Simulation summary

| crystal | space group | method | mean atomic volume [Å³ per atom] |
|---|---|---|---|
| orthorhombic CsCNO | Pnma | DFT (PBEsol) | 23 |
| orthorhombic ordered Zr<sub>0.25</sub>Ti<sub>1.75</sub>N | Amm2 | r2SCAN meta-GGA | 13 |